Simulation summary

Q: What does r2SCAN give for Pd10SeS7 (P1, no. 1) (under uniaxial strain of +2% in the [010] direction)?
A: The V/N is 17.1 Å³ per atom.